DFT results

V_O in a-In-Ga-Zn-O (In:Ga:Zn = 4:2:3) by DFT-r2SCAN (remark: a learned potential made the glass; not checked against measurements) => σ_sites of the minimum single-hop vacancy hopping barrier, q = +2 0.29 eV
gas-phase ligand exchange between Zr(N(CH3)2)4 and Si2H6 yielding ZrH(N(CH3)2)3 and CH3N(CH3)SiH2SiH3 by PW6B95-D3(BJ)//ωB97X-D3(BJ) (remark: not checked against measurements; the saddle lies below the separated products) => activation enthalpy ΔH‡ at 298 K for the singlet pathway from isolated reactants 4.0 kJ/mol
niobium adatom on nickel (111) by transition-state theory on r2SCAN+rVV10 with RPBE's prefactor (remark: this method missed its lab check on barriers; only a scale, as the barrier is under 3 kT) => surface-diffusion hop rate per path, lowest-barrier direction, 250 °C 1.6e+11 s⁻¹, surface-diffusion hop rate per path, lowest-barrier direction, 400 °C 3.1e+11 s⁻¹
Ir(111) (clean surface), ordered monolayer of the thiol C2H6S (R-SH → RS* + ½ H2, R = ethyl), 4.49 molecules/nm², 2 per cell by optB88-vdW on rev-vdW-DF2 geometries (remark: this kind of calculation missed its lab check; such changes were mostly too negative; noisy by about 0.05 eV) => work function difference (coated minus uncoated) -2.06 eV
bare monoclinic HfO2(001), surface Hf atom (bonded to 6 O, and to F of the adsorbate; 1.1 Å below the adsorbate-free surface's top heavy atom) beside reacted MoF6 (split into F4Mo (on Hf and O) and 2 × F (on Hf)), coverage 0.95 per nm² by r2SCAN ΔSCF on r2SCAN+rVV10 geometries (remark: its lab check passed, but had no case like this; the surface is metastable, as it has a lower form; its calibration, in a metal, may not carry over; other products may be lower; less sure for a transition metal in a compound) => Hf 4f7/2 core-level binding energy (CLBE, from the surface's pre-adsorption vacuum level, aligned to one measured peak) 22.10 eV
InGaZnO4 (space group R3m) with 1.56% S substitution on the O sublattice (7.7×10²⁰ cm⁻³), Ga, Zn in separate layers, ordered array of neutral dopants, site adjacent to 1 Ga and 3 Zn atoms, undoped-host r2SCAN cell, site point group 3m, SOC off by TASK on r2SCAN geometries (remark: not checked against measurements; another form is close in energy, and other methods may prefer it) => conduction electron group velocity as a fraction of the undoped band's at the filling level for one electron per dopant atom, corrected for folding by the dopant superlattice 1.01, spectral weight of the unfolded conduction band at the level corresponding to one electron per dopant 98 %, relative S weight in conduction-band states at the one-electron-per-dopant filling level 0.9 %, contribution of the replaced host atom to the conduction band before doping, at the Fermi level for one electron per dopant 0.7 %
SiH2I2* dissociation to SiHI2* + H* on the Si-terminated (011) surface of MnP-type RhSi, axes ordered b < a < c, with a precoverage of 12.6 Si per nm², periodic surface cell of 1.58 square nanometres by RPBE//rev-vdW-DF2 (remark: the search may have missed a lower arrangement of the layer) => reverse activation energy relative to the separately adsorbed products 1.28 eV, transition-state level on the energy profile, with the gas-phase reactant as zero 0.77 eV
monoclinic zirconium dioxide, palladium atom occupying a zirconium lattice site (PdZr), total magnetic moment 2 μB for q = +2 and 1 μB for q = +1, metastable configuration at q = +1 by DFT-r2SCAN (remark: the same atoms are lower as another defect; one charge would lose its carrier to a band) => generalised configuration coordinate offset ΔQ between the +2 and +1 charge states 1.95 amu^½ Å, max. atomic displacement, +2/+1 0.13 Å
OH-terminated α-cristobalite SiO2(101) with 4.9 OH nm⁻² as single silanols, reaction O-SiH2(NHtBu)* + O → O-SiH(NHtBu)* + OH (hydrogen abstraction by a radical; following O-H* + SiH2(NHtBu)2 → O-SiH2(NHtBu)* + tBuNH2; the grafted Si is bonded to one O of the surface), computational cell spanning 1.63 nm^2 by RPBE//r2SCAN+rVV10 (remark: not checked against measurements) => reaction energy from separated reactants to separated products -0.80 eV, reaction energy ΔE from non-interacting reactants to adsorbed products, desorption not included -0.89 eV, volatile by-product desorption energy 0.09 eV
GeSe2 glass, reaction Ge-Se + H2S → Ge-SH + H-Se of one molecule with one Ge-Se bond, via the lowest-energy TS located among the bonds studied by r2SCAN+rVV10 (remark: barely checked against measurements; a learned potential made the glass; probably about 0.2 eV too low, to judge by coupled cluster on molecules; the attacked bond doesn't fully break) => activation energy E_a from the lowest-energy pre-reaction state at the bond 0.52 eV
wurtzite aluminum nitride [No. 186], germanium-silicon pair (GeAl–SiAl), charge -1, spin 1/2, about Cs symmetry, nucleus: Al with 4 N at 1.87 to 1.90 Å, 5.12 Å from the atom with the most spin, mean of 2 alike by DFT-HSE06 (remark: this charge is never the stable one; the isotropic part lacks core polarization) => isotropic component of the aluminum-27 hyperfine interaction 17.6 MHz, ²⁷Al dipolar hyperfine coupling b (A_∥ = a_iso + 2b) 1.10 MHz
step AlH2* + CuCl* → AlH2Cl* + Cu* on the η2-CuAl(001) surface terminated by Al/Cu (setting b < c < a) by rev-vdW-DF2 (remark: this method missed its lab check; the saddle is only one stage's, and another may be higher; DFT didn't follow the whole path) => E_a relative to separately adsorbed reactants 0.30 eV
rhombohedral Bi2Se3 [R-3m], Co on Bi's site by r2SCAN+rVV10 => cobalt Bader net charge at a total defect charge of -1 0.82 e
β-Si3N4 [P63/m], Ag on Si's site, charge 0, spin 3/2, about Cs symmetry, nucleus: Si with 4 N at 1.72 to 1.73 Å, 1.73 Å from the atom with the most spin, the higher in axial coupling's size of 2 such by DFT-HSE06 (remark: the isotropic part lacks core polarization) => ²⁹Si HFC A_xx (principal value of smallest magnitude) 7.59 MHz, median-magnitude eigenvalue of A(²⁹Si) 8.91 MHz, ²⁹Si A-tensor eigenvalue of greatest magnitude 8.95 MHz
adsorbate-free Co (0001) facet, surface Co atom (bonded to 9 Co, and to Cl of the adsorbate; level with the adsorbate-free surface's top heavy atom; one of 6 alike) beside reacted GaCl3 (split into ClGa (on Co) and 2 × Cl (on Co)), coverage = 1.19/nm2 by RPBE ΔSCF on r2SCAN+rVV10 geometries (remark: its lab check passed, but had no case like this; its calibration, in a metal, may not carry over; other products may be lower; about the mean of a spin-split line) => Co 2p3/2 core-level binding energy (CLBE, Fermi-level reference, aligned to one measured peak) 778.06 eV
protonolysis reaction W(CH3)5(NH2)(g) + NH3(g) → W(CH3)4(NH2)2(g) + CH4(g) by ωB97X-D3(BJ) => entropy change from separated reactants to the transition state on the singlet potential energy surface at 298 K and 1 bar -182.0 J/(mol K), change in zero-point energy on going from the free reactants to the singlet transition state 5.8 kJ/mol